Computed values

- Al3Ga2BN6 (space group P3m1, trigonal): DFT-PBE ΔEf -0.87 eV/atom
- ScYN2 (space group P4/mmm, tetragonal), -1.5% strain applied along the [100] axis: DFT-PBE volume per atom 13.1 Å³/atom
- Al2CuIr (space group P4/mmm, tetragonal), -3% biaxial strain in (100), no Poisson relaxation: PET-OMat-S (machine-learned potential) strain energy 29.04 meV per atom, average in-plane stress (σxx + σyy)/2 (tensile > 0) -12.41 GPa
- In4TeSe2S (space group Fmm2, orthorhombic), -1% isotropic strain within the (001) plane: DFT-PBEsol volume per atom 26.7 Å³/atom
- rocksalt zirconium carbide (space group Fm-3m, cubic): DFT-PBEsol calculated band gap 0.00 eV
- tetragonal STO (space group I4/mcm, tetragonal), +2% strain applied along the [001] axis: rigid-ion Morse (force field) (remark: doubtful) strain energy 2.401 meV per atom, longitudinal stress in uniaxial tension (+) or compression (−) 3.131 GPa
- YCr5Fe7 (space group Imm2), +2% biaxial strain in the (001) plane: PET-OMat-S (machine-learned potential) strain energy 8.170 meV per atom, average in-plane stress (σxx + σyy)/2 (tensile > 0) 5.149 GPa
- Sn3Ge2SiN8 (space group Pm, monoclinic), +1% isotropic strain within the (001) plane: PBE0@PBE calculated band gap 2.98 eV